We ran DFT (LDA) on NaLiO (F-43m) (remark: doubtful: the cell and its end members may not have kept one structure) and found that its mixing enthalpy with respect to Fm-3m Na2O and Fm-3m Li2O is 151.1 meV per atom.